crystal & symmetry & system & theory & remark & result \\
\hline
Al3AsInSb3 & Cm & (010) surface plane, 4.3 Å thick film & HSE06 hybrid DFT & - & valence band maximum below the vacuum level 5.6 eV \\
B6Ni3Y2 & Cmmm & - & MS-PBEl & doubtful: it includes the strain energy of another functional's geometry & enthalpy of formation -0.6 eV/atom \\
Ca3Hf2N6Sn & C2/m & - & r2SCAN meta-GGA & - & bulk modulus 173 GPa \\
HfNbSnTi & P4mm & (110) surface plane, 12.3 Å thick film & DFT (PBEsol) & - & surface energy 1.7 J/m^2 \\
F6FeLiRb2 & Fm-3m & Sn-for-Fe substitution, substituted fraction x = 1/4 & PBEsol+DMFT & - & maximum dynamically screened moment of a d shell in the paramagnetic state 4.852 μB; largest equal-time local magnetic moment of any d shell 4.866 μB \\
La2CoCuC & P4/mmm & neutral Co interstitial, 30-atom cell, from the pure elements & DFT (PBEsol) & - & formation energy E_f 0.6 eV \\
S5SeSn2Zr & Cm & free-standing 2D crystal, thickness of 2 layers & DFT-LDA & - & cleaving energy 0.2 J/m^2 \\
Fe2Ni2PdPt2 & C2/m & (100) surface plane, 8.1 Å thick film & rMS-RPBEl & - & magnetic moment 1.3 μB per atom \\
AgCuS6 & P-1 & neutral Ag-on-Cu antisite, 32-atom cell & r2SCAN meta-GGA & - & electronic density of states near the Fermi level (within about 0.4 eV) 0.283 states/eV per atom \\
La4Pt4Sr & I4/m & (100) surface plane, 4.8 Å thick film & DFT (PBEsol) & - & surface energy 0.8 J/m^2 \\
AlIrLiTa & F-43m & neutral Ir vacancy, supercell of 32 atoms & r²SCAN+rVV10 & doubtful: the moment doesn't fit the electron count, so bands are partly filled on this k-mesh & calculated HOMO-LUMO energy gap ΔE_HL 0.000 eV \\
CsCl-type rhodium aluminide & - & - & MS0 & - & electronic density of states near the Fermi level (within about 0.4 eV) 0.279 states/eV per atom \\
CdPb3SSe3 & Cm & (010) surface plane, 8.4 Å thick film & HSE06 hybrid DFT & - & mean nearest-neighbour (NN) spacing 2.715 angstrom; slab thickness d between the centres of the outermost atoms 7.241 angstrom; shortest interatomic distance 2.531 angstrom \\
β-beryllium monoxide & - & Ge-for-Be substitution, substituted fraction x = 1/16 & SOGGA11 & - & median optical transition energy E_med 12.04 eV \\
LaRhP & I41md & Cl substituting for P, 1 in 10 & r²SCAN+SOC & doubtful: it includes the strain energy of another functional's geometry & substitution energy E_sub 0.6 eV \\
TaMo3 & P4/nmm & - & PET-OMAD-S (machine-learned potential) & - & cell volume per atom 16 A^3/atom \\